Calculated properties

Rb4Y3PaSe8 [R-3m] / r²SCAN+rVV10 / density of states at the Fermi level with spin-orbit coupling: 0.49 per eV per atom
AgGa$_{8}$Al$_{5}$ [I-4] / r2SCAN meta-GGA / Re ε$_{r}$ at 633 nm wavelength: -31 / absorptive part ε$_{2}$ of the complex permittivity for 633 nm light: 41
Ba3BiSb [P21/c] / r²SCAN+rVV10 / magnitude of the Sb quadrupole coupling constant: 96.9 MHz / highest-frequency Sb NQR line: 28.4 MHz
Ba2Co3F10 [C2/m] / HSE06 hybrid DFT / theoretical E$_{g}$ (direct): 4.99 eV
Ca$_{2}$Ir$_{2}$Ga [C2/c] / r2SCAN meta-GGA / density of states at the Fermi level with spin-orbit coupling: 0.62 per eV per atom
Ni$_{6}$RuPt$_{5}$ [Immm] / r2SCAN meta-GGA / Ru atomic magnetic moment μ(Ru): 1.61 μB
Cs$_{2}$RbMgI$_{5}$ [Immm] / r²SCAN+rVV10 / cell volume per atom: 47 Å³/atom
HfMnRu$_{2}$ [Fm-3m] / r2SCAN meta-GGA / abs. cross section per particle volume (small sphere in water, 400–700 nm): 12 μm²/μm³ / abs. cross section per particle volume (small sphere in water, 700–1350 nm): 4.6 μm²/μm³
K2HgSiTe4 [I-42m] / r²SCAN+rVV10 / cell volume per atom: 33 Å³/atom
La$_{2}$PdO$_{2}$ [I4/mmm] / r2SCAN meta-GGA / magnitude of the O quadrupole coupling constant: 0.412 MHz / highest-frequency O NQR line: 0.124 MHz
Rb$_{2}$C$_{6}$O$_{4}$Br$_{2}$·2H$_{2}$O [P2$_{1}$/c] / r²SCAN+rVV10 / formation energy from the elements: -0.9 eV per atom
Na$_{3}$WO$_{4}$Cl [P4/nmm] / r2SCAN meta-GGA / W 5d orbital occupancy per atom: 3.2 / VBM-referenced center of mass of the occupied W 5d partial DOS: -2.98 eV / O 2p orbital occupancy per atom: 4.9 / VBM-referenced center of mass of the occupied O 2p partial DOS: -1.42 eV / Cl 3p orbital occupancy per atom: 5.8 / VBM-referenced center of mass of the occupied Cl 3p partial DOS: -0.80 eV